DFT results

the gas-phase reaction Ru(CO)4 → Ru(CO)3 + CO | a collision-limit estimate on CCSD(T)//PBE0-D3(BJ) with Lindemann falloff (remark: not checked against measurements) | log10 of an upper bound on the rate constant in s⁻¹ (300 °C, in 100 Pa of N2): 2.1
gas-phase reaction AlBr2I → AlBr2 + I | a collision-limit estimate on r2SCAN-D4//PBE0-D3(BJ) with Lindemann falloff (remark: not checked against measurements) | log10 of an upper bound on the rate constant in s⁻¹ (300 °C, in 100 Pa of N2): -15.5
gas-phase reaction Al(dmap)I2 → Al(CH3NCH2CH(CH3)O)I2 + CH3, dmap: 1-dimethylamino-2-propoxide | a collision-limit estimate on CCSD(T)//PBE0-D3(BJ) with Lindemann falloff (remark: not checked against measurements) | log10 of an upper bound on the rate constant in s⁻¹ (300 °C, in 100 Pa of N2): -10.4
gas-phase reaction WOF2 → WOF + F | a collision-limit estimate on PBE0-D3(BJ) with Lindemann falloff (remark: not checked against measurements; the products need a change of spin) | log10 of an upper bound on the rate constant in s⁻¹ (300 °C, in 100 Pa of N2): -37.0
gas-phase reaction Ni(Me-amd)2 → Ni(Me-amd) + Me-amd, Me-amd: N,N'-dimethylacetamidinate | a collision-limit estimate on PBE0-D3(BJ) with Lindemann falloff (remark: not checked against measurements) | log10 of an upper bound on the rate constant in s⁻¹ (300 °C, in 100 Pa of N2): -10.3
gas-phase reaction WOCl2 → WCl2 + O | a collision-limit estimate on PBE0-D3(BJ) with Lindemann falloff (remark: not checked against measurements; a ground state's spin is unsure) | log10 of an upper bound on the rate constant in s⁻¹ (300 °C, in 100 Pa of N2): -50.3
gas-phase reaction CH3N(CH3)CHCH2 → CH3N(CH2)CHCH2 + H | a collision-limit estimate on r2SCAN-D4//PBE0-D3(BJ) with Lindemann falloff (remark: not checked against measurements) | log10 of an upper bound on the rate constant in s⁻¹ (300 °C, in 100 Pa of N2): -15.6
the gas-phase reaction Al(CH3CH(CH2)CH3)2(EtCp) → Al(CH3CH(CH2)CH3)(EtCp)(CH3) + CH3CHCH2 | transition-state theory on ωB97M-V//PBE0-D3(BJ) with Lindemann falloff (remark: this method missed its lab check on main-group rates; a bond opens before this saddle, over an unknown barrier) | log10 of an upper bound on the rate constant in s⁻¹ (300 °C, in 100 Pa of N2): -4.0
gas-phase reaction Al(N(CH3)2)2(MeCp) → Al(N(CH3)2)2 + MeCp | a collision-limit estimate on ωB97M-V//PBE0-D3(BJ) with Lindemann falloff (remark: not checked against measurements) | log10 of an upper bound on the rate constant in s⁻¹ (300 °C, in 100 Pa of N2): -9.3
gas-phase reaction ZrF4 → ZrF3 + F | a collision-limit estimate on r2SCAN-D4//PBE0-D3(BJ) with Lindemann falloff (remark: not checked against measurements) | log10 of an upper bound on the rate constant in s⁻¹ (300 °C, in 100 Pa of N2): -41.8
the gas-phase reaction Sc(Me-amd)Cp2 → ScCp2 + Me-amd, Me-amd: N,N'-dimethylacetamidinate | a collision-limit estimate on PBE0-D3(BJ) with Lindemann falloff (remark: not checked against measurements) | log10 of an upper bound on the rate constant in s⁻¹ (300 °C, in 100 Pa of N2): -17.7
the gas-phase reaction SiF(CH3)3 → SiF(CH2)(CH3)2 + H | a collision-limit estimate on r2SCAN-D4//PBE0-D3(BJ) with Lindemann falloff (remark: not checked against measurements) | log10 of an upper bound on the rate constant in s⁻¹ (300 °C, in 100 Pa of N2): -19.4
gas-phase reaction Ti(CH3)Cl3 → TiCl3 + CH3 | a collision-limit estimate on CCSD(T)//PBE0-D3(BJ) with Lindemann falloff (remark: not checked against measurements) | log10 of an upper bound on the rate constant in s⁻¹ (300 °C, in 100 Pa of N2): -3.2
the gas-phase reaction AlBr2Cl → AlBrCl + Br | a collision-limit estimate on ωB97M-V//PBE0-D3(BJ) with Lindemann falloff (remark: not checked against measurements) | log10 of an upper bound on the rate constant in s⁻¹ (300 °C, in 100 Pa of N2): -23.3
gas-phase reaction C2H6 → C2H5 + H | a collision-limit estimate on ωB97M(2)//PBE0-D3(BJ) with Lindemann falloff (remark: not checked against measurements) | log10 of an upper bound on the rate constant in s⁻¹ (300 °C, in 100 Pa of N2): -21.1
gas-phase reaction CH3CH(CH3)NCCHNC(CH3)CH3 → CH3C(CH3)NCH + CH3CH(CH3)NC | a collision-limit estimate on PBE0-D3(BJ) with Lindemann falloff (remark: not checked against measurements) | log10 of an upper bound on the rate constant in s⁻¹ (300 °C, in 100 Pa of N2): 0.8
gas-phase reaction Al(CH3CH(CH2)CH3)Br2 → Al(CH3CHCH2)Br2 + CH3 | a collision-limit estimate on ωB97M(2)//PBE0-D3(BJ) with Lindemann falloff (remark: not checked against measurements) | log10 of an upper bound on the rate constant in s⁻¹ (300 °C, in 100 Pa of N2): -11.8
gas-phase reaction SiI3CH3 → SiI2CH3 + I | a collision-limit estimate on PBE0-D3(BJ) with Lindemann falloff (remark: not checked against measurements) | log10 of an upper bound on the rate constant in s⁻¹ (300 °C, in 100 Pa of N2): -8.7
gas-phase reaction WF3 → WF2 + F | a collision-limit estimate on PBE0-D3(BJ) with Lindemann falloff (remark: not checked against measurements; spin-orbit coupling is treated only roughly; a ground state's spin is unsure) | log10 of an upper bound on the rate constant in s⁻¹ (300 °C, in 100 Pa of N2): -35.3
gas-phase reaction IrH(PF3)4 → Ir(PF3)4 + H | a collision-limit estimate on PBE0-D3(BJ) with Lindemann falloff (remark: not checked against measurements) | log10 of an upper bound on the rate constant in s⁻¹ (300 °C, in 100 Pa of N2): -12.7
gas-phase reaction CH2CHC(O)CHCHCCH → CHCCHCHCO + CH2CH | a collision-limit estimate on ωB97M-V//PBE0-D3(BJ) with Lindemann falloff (remark: not checked against measurements) | log10 of an upper bound on the rate constant in s⁻¹ (300 °C, in 100 Pa of N2): -12.7
gas-phase reaction Al(N(CH3)2)2Cp → Al(N(CH3)2)Cp + N(CH3)2 | a collision-limit estimate on r2SCAN-D4//PBE0-D3(BJ) with Lindemann falloff (remark: not checked against measurements) | log10 of an upper bound on the rate constant in s⁻¹ (300 °C, in 100 Pa of N2): -9.2
gas-phase reaction Rh(cod)Cp → Rh(cod) + Cp, cod: 1,5-cyclooctadiene | a collision-limit estimate on r2SCAN-D4//PBE0-D3(BJ) with Lindemann falloff (remark: not checked against measurements) | log10 of an upper bound on the rate constant in s⁻¹ (300 °C, in 100 Pa of N2): -14.3
gas-phase reaction CpH → Cp + H | a collision-limit estimate on ωB97M(2)//PBE0-D3(BJ) with Lindemann falloff (remark: not checked against measurements) | log10 of an upper bound on the rate constant in s⁻¹ (300 °C, in 100 Pa of N2): -14.3